Computed values

Rb2As3 (Fmmm) / r2SCAN+rVV10 / mean electron effective mass: 0.77 electron masses
Ra2PoSe2 (I4/mmm) / r2SCAN+rVV10 / mean electron effective mass: 0.61 electron masses
magnesium chromite (Fd-3m) / r2SCAN+U / mean electron effective mass: 1.30 electron masses
CsRbCdSn (P21/m) / DFT (r2SCAN) / mean electron effective mass: 0.62 electron masses
CsAcNb2O7 (P4/mmm) / DFT (r2SCAN) / mean electron effective mass: 0.57 electron masses
PrIn2Cl5 (Pnma) / r2SCAN+rVV10 / mean electron effective mass: 0.90 electron masses
CsLiTiO3 (Cmcm) / DFT (r2SCAN) / mean electron effective mass: 2.00 electron masses
Cs2PbThS4 (P2/m) / r2SCAN+rVV10 / mean electron effective mass: 0.71 electron masses
DyWO4Br (P-1) / DFT (r2SCAN) / mean electron effective mass: 1.70 electron masses
NaLaI4 (P2/m) / r2SCAN+rVV10 / mean electron effective mass: 2.30 electron masses
Mg3VO4 (P2/c) / r2SCAN+U / mean electron effective mass: 0.38 electron masses
MgCr2Sb2(PO4)4 (P-1) / r2SCAN+U / mean electron effective mass: 1.90 electron masses
Li2Mn(CO3)(SO4) (P21/m) / r2SCAN+U / mean electron effective mass: 0.76 electron masses
K2PbCeS4 (P2/m) / r2SCAN+rVV10 / mean electron effective mass: 19.00 electron masses
LaAgSe2 (Cc) / r2SCAN+rVV10 / mean electron effective mass: 0.42 electron masses
lithium aluminum nitride (Ia-3) / DFT (r2SCAN) / mean electron effective mass: 0.41 electron masses